Computed values

SrRhAl in #129; r2SCAN meta-GGA; volume: 23.7 Å³ per atom
MgAl2SiN4 in #31, (210) surface plane; r2SCAN+rVV10; surface energy: 2.53 J/m²
Zr6Si in #140; r2SCAN meta-GGA; formation energy: -0.28 eV per atom
Cr6Ru in #148; r2SCAN meta-GGA; volume: 13.2 Å³ per atom